PBEsol gives Bi₂PbHg in #123 a theoretical VBM–CBM gap of 0.00 eV.

rev-vdW-DF2 predicts that PbSiC₂ in #25 has an average volume per atom of 15.8 Å³ per atom.

AM05 gives Bi₂Cu₃Ag₃ in #25 (using the Ag₃Cu₃Sn₂ cell parameters) an electronic DOS in a window of about ±0.2 eV centered on the Fermi energy of 0.249 states/eV per atom.

HSEsol predicts that ordered PbZr₀.₅Ti₀.₅O₃ in #99 (-2% equibiaxial strain in (100)) has a theoretical VBM–CBM gap of 3.35 eV.